Simulation summary

Rb2LaV2O7 (space group P-1) | PBE+U | largest single-site spin moment (m_max): 1.000 μB
lithium tetraiodogallate, two-dimensional crystal | AM05 | theoretical energy band gap: 0.83 eV
InLiO (space group P4/mmm) | PBE | enthalpy of formation: -1.10 eV atom⁻¹
Cs3Rb3O2Br2 (space group Fmmm) | HSE06@PBE | theoretical minimum direct energy gap: 1.672 eV
GeSi4C5 (space group P3m1), -0.5% biaxial strain parallel to (0001) | GFN1-xTB (tight binding) | effective mass of electrons: 0.53 m₀
Cu2TlSe2 (space group I4/mmm), +2.4% biaxial strain parallel to (100) | PET-MAD-S 1.6 (machine-learned potential) | cell volume per atom: 21.8 Å^3/atom
Y2Sc3In2N7 (space group R3m), -1% biaxial strain parallel to (0001) | PBEsol | theoretical minimum direct energy gap: 1.248 eV
MgZn3Se4 (space group R-3m) | PBE | cell volume per atom: 19.8 Å^3/atom
NiRh4Al5 (space group P4/m) | PW91 | average DOS within approximately ±0.2 eV of the Fermi level: 0.405 states/eV per atom
Ge2SbBiS5 (space group P3m1) | rev-vdW-DF2 | enthalpy of formation: -0.38 eV atom⁻¹
Ti2CoCu (space group P4/mmm) | PBEsol (remark: doubtful: it includes the strain energy of another functional's geometry) | enthalpy of formation: -0.22 eV atom⁻¹
ScV2N2Cl (space group P-6m2) | PET-MAD-S 1.6 (machine-learned potential) | enthalpy of formation: -1.28 eV atom⁻¹